NbRhAu in I4mm, No. 107, (110)-oriented surface, 7.1 Å thick film
functional: r2SCAN+SOC
electronic DOS in a window of about ±0.2 eV centered on the Fermi energy: 0.715 states/eV per atom

Pt3CuAl2 in P4/mmm, No. 123, (110)-oriented surface, 8.0 Å thick film
functional: TASK
electronic DOS in a window of about ±0.2 eV centered on the Fermi energy: 0.349 states/eV per atom

Pt5PdZn4 in P4/mmm, (110) surface, 7.9 Å film
functional: PBEsol
electronic DOS in a window of about ±0.2 eV centered on the Fermi energy: 0.539 states/eV per atom

HfFeRhAl in F-43m, No. 216, (110)-oriented surface, 4.3 Å thick film
functional: PBEsol
electronic DOS in a window of about ±0.2 eV centered on the Fermi energy: 0.981 states/eV per atom
spin polarization P close to the Fermi level: -53.28 %
highest spin magnetic moment among all atomic sites: 1.326 Bohr magnetons

GaAlAs2 in P-3m1
functional: PBEsol
electronic DOS in a window of about ±0.2 eV centered on the Fermi energy: 0.366 states/eV per atom
Fermi-surface average of v_F: 7.179 10⁵ m/s

ordered Hf0.5Zr0.5Cu3 in R-3, No. 148, (11-20)-oriented surface, 3.7 Å thick film
functional: HSE06
electronic DOS in a window of about ±0.2 eV centered on the Fermi energy: 0.675 states/eV per atom

BaZnAlSi2 in I-4m2, (100) surface, 4.4 Å film
functional: PBEsol+D3(BJ)
electronic DOS in a window of about ±0.2 eV centered on the Fermi energy: 0.703 states/eV per atom

HfZrAg in I4mm, No. 107, (110)-oriented surface, 6.8 Å thick film
functional: rev-vdW-DF2
electronic DOS in a window of about ±0.2 eV centered on the Fermi energy: 1.552 states/eV per atom

MgNbPt2 in P4/mmm, No. 123
functional: PBEsol
electronic DOS in a window of about ±0.2 eV centered on the Fermi energy: 0.386 states/eV per atom
arithmetic mean of the Voigt and Reuss shear moduli: 96.71 GPa
isotropic Young's modulus in the Voigt–Reuss–Hill (VRH) scheme: 245.3 GPa
C11: 340.9 GPa
C12: 73.11 GPa
C13: 129.6 GPa

CaPd2GaGe in P4/nmm, No. 129, (100)-oriented surface, 4.2 Å thick film
functional: r2SCAN+rVV10+SOC
electronic DOS in a window of about ±0.2 eV centered on the Fermi energy: 0.520 states/eV per atom

AuCu5Sn6 in R-3, No. 148, (11-20)-oriented surface, 7.2 Å thick film
functional: vdW-DF-cx
remark: doubtful
electronic DOS in a window of about ±0.2 eV centered on the Fermi energy: 0.625 states/eV per atom

Mg2Sc6O in Fm-3m, No. 225, (111)-oriented surface, 15.6 Å thick film
functional: HSE06
electronic DOS in a window of about ±0.2 eV centered on the Fermi energy: 0.622 states/eV per atom